DFT results

According to rev-vdW-DF2, the band of the C-C stretch of CH bonded to two C (mixed with the bend of CH bonded to two C; skeletal bend at Si bonded to C and three O; the 3rd highest in wavenumber of 4 such; one mode per cell) at the reacting site after the step O-H* + SiPh(OMe)3 → O-SiPh(OMe)2* + MeOH on OH-terminated α-cristobalite SiO$_2$(101) with 4.9 single Si-OH groups per nm² (lateral cell size 1.6 nm²) (remark: the product may have lower forms) has a mean bond distance of the stretching bonds of 1.405 angstrom.